{"compound": "trigonal In2AlP3", "space_group": "#156", "system": "same cell size and shape as In2AlAs3", "method": "PBE0@PBE", "computed band gap [eV]": 1.91}